Computed values

SOGGA predicts that Pd5Pt3Si [Imm2] has a calculated band gap of 0.00 eV.